Simulation summary

CdLiPO4 [No. 82] was studied in GW (G₀W₀@r2SCAN), where its computed direct band gap equals 6.792 eV.